Calculated properties

Copper on the gallium sublattice at a threading edge dislocation with b = 1/3⟨11-20⟩ in gallium nitride (GaN) in P6_3mc, no. 186 (Burgers vector 1/3⟨11-20⟩, line along [0001], glide plane (1-100), core structure: 5/7 ring, one defect per 10.4 Å of line) was studied in DFT-r2SCAN (remark: not checked against measurements), where its (+1/0) transition level above the bulk valence band maximum for the defect in bulk material equals 0.19 eV, its (0/-1) transition level above the bulk valence band maximum for the defect in bulk material equals 0.92 eV and its (-1/-2) transition level above the bulk valence band maximum for the defect in bulk material equals 2.29 eV. The band of the Au-Si stretch of Si bonded to Au and three C (mixed with the skeletal bend at Si bonded to Au and three C; one mode per cell) at the reacting site after the step SiMe3(NMe2) → SiMe3* + NMe2* on clean Au(111) (1.2 nm² cell) was studied in r2SCAN+rVV10 (remark: such values missed their lab check in r2SCAN+rVV10; the real surface's full reconstruction is left out; the product may have lower forms), where its harmonic wavenumber equals 305 1/cm and its harmonic band position after H → D exchange equals 278 1/cm. Calcium diffusion via vacancies in molybdenum (Mo) in Im-3m, no. 229 (on Mo's site, paired with a vacancy of Mo) was studied in RPBE on r2SCAN geometries (remark: the same calculation in r2SCAN missed its lab check on differences between solutes), where its activation energy of diffusion with equilibrium vacancies equals 3.70 eV and its Ea for diffusion at constant cv equals 0.91 eV. Within PBE0-D3(BJ)//ωB97X-D3(BJ), the protonolysis reaction AlF3(g) + PH3(g) → Al(PH2)F2(g) + HF(g) is found to have a heat of reaction ΔH at 298 K of 109.3 kJ mol⁻¹. The reaction O-H* + Ni(EtCp)2 → O-Ni(EtCp)* + EtCpH (first ligand exchange) on α-cristobalite SiO2(101) with single silanols (one OH per surface Si) at 4.9 per nm² (1.63 nm² cell) was studied in r2SCAN+rVV10, where its Bader net atomic charge on the reacting H atom, transition state equals 0.42 e and its Bader net atomic charge on the reacting Ni atom, transition state equals 0.93 e. t-phase HfO2 (space group P42/nmc) with 3.12 cation% Si and 3.12 cation% Ce (stress-free, one quasi-random Hf30SiCeO64 cell) was studied in HSE06 on r2SCAN+rVV10 geometries (remark: not checked against measurements; the tetragonal cell is distorted, and is tetragonal only on average), where its calculated energy band gap (counting any defect levels) equals 4.08 eV. An O atom (bonded to 1 In and 3 Zn; 3.25 Å from the defect) at an O vacancy with one H 3.4 Å away (charge -1; as H on metal; the missing O was bonded to 4 Zn; the metals nearest to the vacant site are In at 1.8 Å, Zn at 1.9 Å, Zn at 1.9 Å, Zn at 2.7 Å and Zn at 3.1 Å) in amorphous In-Zn mixed oxide with a molar In-to-Zn ratio of 1:3 was studied in DFT-r2SCAN (remark: such values missed their lab check; a learned potential made the glass; it may ionize in a larger cell; metals trap two of the electrons, and in HSE06 such forms are almost never as stable as charge +1), where its C_Q(¹⁷O) equals -1.96 MHz and its EFG asymmetry parameter η equals 0.81. Al on Si's site next to Al on Si's site in 4H-SiC in P63mc (4H polytype, charge -1, spin 1/2, on the hexagonal site of Si and the hexagonal site of Si, about Cs symmetry, nucleus: Al with 4 C at 1.96 to 2.01 Å, part of the defect, 2.0 Å from the atom with the most spin, mean of 2 alike) was studied in DD-PBE0 on HSE06 geometries, where its ²⁷Al nuclear quadrupole coupling constant (NQCC) equals 7.65 MHz and its Voronoi atomic spin population ρ equals 0.028 electrons. Within r2SCAN+rVV10, a 4-layer stack of MoSi2N4 in AbBcBbA BcCaCcB CaAbAaC BcCaCcB stacking (sites lettered from the bottom, anions in capitals) (remark: not checked against measurements) is found to have a fraction of the CBM state localized on layer 1 from the bottom of 0.00 %, a fraction of the CBM state localized on layer 2 from the bottom of 0.00 %, a fraction of the CBM state localized on layer 3 from the bottom of 100 % and a fraction of the CBM state localized on layer 4 from the bottom of 0.00 %. Within r2SCAN ΔSCF on r2SCAN+rVV10 geometries, a surface O atom (bonded to 2 Hf, and to Si of the adsorbate; 0.1 Å above the adsorbate-free surface's top heavy atom) beside the adsorbed product of the step SiH2(NEt2)2 → SiH2(NEt2)* + NEt2* on bare monoclinic HfO2(-111) (coverage 0.76 per nm²) (remark: its lab check passed, but had no case like this; the product may have lower forms) is found to have an EB(O 1s) (adsorbate-free surface E_vac = 0, calibrated to one experimental line) of 536.46 eV, an oxygen 1s core-electron binding energy shift (ΔCEBE) from the same level in the substrate of 0.98 eV, a ΔBE_initial(O 1s) vs. substrate peak of 0.26 eV and an O 1s final-state shift vs. the substrate line of 0.72 eV. interstitial B near the a-Al2O3/a-InGa3Zn2O8 interface (1.4 Å into the amorphous InGa3Zn2O8 from interface 2, bonded to 4 O at charge +3, bonded to 1 Ga + 2 O at charge +1, Fermi level at the VBM of amorphous InGa3Zn2O8, against α-rhombohedral B) was studied in DFT-HSE06 (remark: one site in one model; includes a wider rearrangement of the stack; the defect moves or rebonds away from this site; not checked against measurements), where its defect formation energy E_f for q = +1 equals -3.66 eV. Osmium diffusion via vacancies in hafnium diboride (HfB2) in P6/mmm, no. 191 (on Hf's site, paired with a vacancy of Hf) was studied in PBEsol on r2SCAN geometries (remark: not checked against measurements; an upper bound; activation energies built on it missed their lab check), where its activation energy for migration within the (001) plane equals 5.85 eV, its upper bound on the barrier to 3D long-range migration, Em equals 9.19 eV and its energy of the highest solute–vacancy exchange transition state above the lowest-energy solute–vacancy pair equals 4.86 eV. the thermal ALD process NiCl2 → SiH2I2 for NiSi on NiSi(010) with mixed Ni/Si termination, axes b < a < c (doses: 10 Pa for 2 s then 100 Pa for 10 s, with 5 s purges) was studied in a mean-field microkinetic model on RPBE//rev-vdW-DF2 (worse than guessing on published processes) (remark: this model missed its lab check; growth may be false or begin too cold, as the functionals may put it too far downhill; growth from the precursor alone may be false; some by-products' volatility is assumed; saturation is unsure, as dense layers rebuild the surface; a dose's limit may be the assumed depth at some temperatures; near this end, the deposit may be partly another silicide or the metal), where its T_low of the atomic layer deposition window, scanned from 50 to 400 °C equals 300 °C. A Si atom (bonded to 3 O at 1.58 to 1.59 Å and 1 F at 1.68 Å; bonded to the added F; 1.4 Å into the amorphous SiO2 from the interface) at a regular Si-Si bond with added F (charge +1; 0.2 Å into the amorphous SiO2 from the interface) in a stack of SiO2-covered Si(001) was studied in r2SCAN ΔSCF on HSE06 geometries (remark: atoms' shifts narrowly missed their lab check; one small model of the interface; the frozen core made Si's shifts 12% too large in test molecules), where its XPS binding-energy shift of Si 2p from the same atom's defect-free value equals 2.68 eV. The recoil ejection of F from the surface of rearranged form of amorphous Al2O3 with OH, then modified (added HF: 0.9 per nm²) (kick along the outward normal to the F atom, which has 1 F-Al bond to the surface and lies 0.72 Å below the highest atom, 1.11 nm² cell at 0 K) was studied in DFT-r2SCAN (remark: a learned potential made the glass; on a coarse k-mesh that may miss the band edges), where its calculated VBM–CBM gap of the slab before the recoil kick equals 4.25 eV. an antiparallel bilayer with MgCl2 over HfS2 in the intermediate stacking half-way from AbC AcB to AbC BaC (sites lettered from the bottom, anions in capitals, strained to a common lattice) was studied in HSE06-D3(BJ) on r2SCAN+rVV10 geometries (remark: not checked against measurements), where its electrostatic potential jump from the vacuum below to the vacuum above equals 59.1 mV. Within r2SCAN on r2SCAN+rVV10 geometries, one triplet O2 molecule in amorphous phase of Y2Si2O7 (at one cell's lowest site, centred 2.42 Å from the nearest atom of the undisturbed glass, closest contact O to O 2.53 Å) (remark: not checked against measurements; a learned potential made the glass; the search can miss sites where the gas takes an electron or reacts) is found to have an energy of solution from the gas phase (negative if energetically favourable) of 0.52 eV. HCl* → Cl* + H* bond scission on Si-terminated IrSi (011), axes labelled b < a < c, pre-covered with 10.2 P nm⁻² (1.57 nm² cell) was studied in rev-vdW-DF2 (remark: not checked against measurements; the surface itself rearranges; the layer rearranges into a higher form than its reference, and a lower one may exist; an adsorbed state may be short-lived), where its reaction energy E_rxn, non-interacting separate adsorbates equals -0.23 eV. Carbon on the oxygen site in hexagonal lanthanum oxide in P-3m1, no. 164 (net spin 0 μB at charge +6 and 1 μB at charge +5, in a metastable form at charge +5) was studied in HISS (remark: it has rearranged away from the named sites; one charge is never the lowest (negative U); an unsure charge correction; this method missed its lab check), where its transition level (6+/5+) above Ev equals 3.62 eV and its transition level (6+/5+) below Ec equals 2.27 eV. The band of the bend of OH bonded to Ga (2 modes per cell) at the reacting site before the step O-H* + O-SiH2(NHtBu)* → (O)2SiH2* + tBuNH2 (earlier: SiH2(NHtBu)2 binds at O-H and loses NHtBu as tBuNH2) on amorphous InGaZnO4 surface model (OH coverage = 6.9 nm⁻²) (1.2 nm² cell) was studied in r2SCAN+rVV10 (remark: such values missed their lab check in r2SCAN+rVV10; one small patch, and a learned potential made the glass), where its lowest harmonic normal-mode frequency within the band equals 824 1/cm and its highest harmonic frequency in the band equals 829 1/cm. One CH4 molecule in amorphous phase of As2Se3 (at one cell's bottleneck, centred 1.76 Å from the nearest atom of the undisturbed glass, closest contact H to As 2.49 Å) was studied in rev-vdW-DF2 on r2SCAN+rVV10 geometries (remark: not checked against measurements; a learned potential made the glass; one of the path's saddles is unconfirmed, so the barrier may be too low; a lower path may be missing), where its permeation activation energy EP (maximum along the most favorable pathway through the glass, measured from the free gas) equals 0.89 eV and its overall diffusion barrier along the optimal minimum-energy path (MEP) through the glass, referenced to the lowest-energy site equals 0.91 eV. Within r2SCAN+rVV10, a free-standing (010) film of 6 cation layers cut from polar orthorhombic (Pca21) ZrO2 (polar axis c, 2×1 cell, bare, doped with 1 Ti for Zr per 54 Å² cell, dopants in the middle layers) (remark: not checked against measurements) is found to have a doping reaction energy (reactant: rutile TiO2, by-product: monoclinic ZrO2) of -0.009 eV per Ti and a vacuum-level step change abs(ΔE_vac(doped) − ΔE_vac(undoped)) of 0.19 eV. Within HSE06 on r2SCAN geometries, an interstitial Ca in PSG, P/Si = 0.125 (Fermi level at mid-gap) (remark: not checked against measurements; the glass is a bond-switching model; no lower charge was tried) is found to have a most stable charge state of 2 e. Within DFT-r2SCAN, the complex formed by aluminum on the zinc site and a zinc-site vacancy in sphalerite zinc selenide (in its lowest form at each charge) (remark: not checked against measurements) is found to have a min eig(Pij), elastic dipole tensor, q = -1, EF − E_VBM = 0 (positive for expansion) of -5.1 eV, a median eigenvalue of Pij for q = -1 and EF = Ev (positive = lattice expansion) of -5.1 eV and a maximum eigenvalue of the elastic dipole tensor Pij for q = -1 and EF = E_VBM (positive = expansive) of -4.5 eV.